With r2SCAN meta-GGA, we obtain for MgS in R3m, rhombohedral an energy relative to the P42/mnm structure of -26.21 meV/atom.